First-principles data

Compound  Space group  Case  Functional  Remark  Result  measured
Cu1 Pt2 Sr3(101)  Pnma, no. 62  -  RPBE  -  nitrogen adsorption energy calculated with the RPBE functional 0.81 eV  -
Ni13 Pd2  P-1, no. 2  -  r²SCAN  -  B0 201 GPa  -
Bi1 S3 Sc1  Pnma, no. 62  -  r2SCAN+rVV10  -  calculated density 5.01 g/cc; formation energy ΔEcp relative to the most competing phases 8 meV/atom; atomization energy per atom 4.51 eV atom⁻¹  -
Gd2 Mo3 O12  P-421m, no. 113  native molybdenum interstitial (Mo_i)  r²SCAN  -  effective volume of one added molybdenum atom -5.5 Å³; net spin moment change of the simulation cell after inserting one molybdenum atom 4 μ_B  -
As32 Be16 Co1 Ge8 Sn7  P-4, no. 81  -  r²SCAN  -  calculated density 5.02 g/cc; formation energy ΔEcp relative to the most competing phases 37 meV/atom; atomization energy per atom 3.51 eV atom⁻¹; DOS at the Fermi level 0.05 per eV per atom  -
Ge3 Ni1 Tb1(131)  Cmmm, no. 65  -  RPBE  on (131), next to Ni  RPBE activation energy for CH4 dissociation from the gas phase 1.421 eV; RPBE energy of the CH4 dissociation transition state relative to the gas-phase molecule and clean surface 1.42 eV  -
Mg2GeSe4  Pnma  -  HSE06  -  computed energy band gap 2.4 eV  band gap 2.02 eV (orthorhombic, single crystal)
In2 Li3  R-3m, no. 166  -  r²SCAN  -  magnetic moment 0.0 μ_B/atom  -
As1 Ge2 Mg2 P3  C2, no. 5  -  HSE06 with spin-orbit coupling where it matters, averaged at 300 K, over all directions  -  average effective mass of holes with the HSE06 hybrid functional 0.44 mₑ  -
SrIr2Si2  I4/mmm  (001) surface  r²SCAN  -  r2SCAN-calculated energy of nondissociative adsorption of CH4 -0.13 eV  -
Dy6 O36 Pr17 Y1  P1, no. 1  -  r²SCAN  4f moments left out  magnetic moment 0.0 μ_B/atom  -
NaAgTe  Pnma  (100) surface  r2SCAN+rVV10  -  surface energy 0.4 J/m2  -
Al1 Cd1 S1 Sb1  Pca21, no. 29  -  HSE06  -  computed minimum direct energy gap 1.86 eV; computed energy gap including spin-orbit interaction 1.74 eV  -
C4 Mo1 Ta4  I4/m, no. 87  -  r²SCAN  -  Wulff shape elongation 1; degree of flatness of the equilibrium particle shape 1.02; dominant facet family's share of the equilibrium crystal shape (ECS) area 66 %; average surface energy of the equilibrium crystal shape 2.08 J/m2; formation energy of a 5 nm nanoparticle -0.394 eV atom⁻¹; sphericity Ψ of the equilibrium particle shape 0.81  -
Au3 Sn1(111)  I4/mmm, no. 139  -  r²SCAN  perhaps lowered by a distortion  surface energy 0.4 J/m2  -
GdCo2Ni2B  Cmm2  (001) surface  RPBE  -  DFT-RPBE adsorption energy Ead of molecularly adsorbed N2 -0.57 eV  -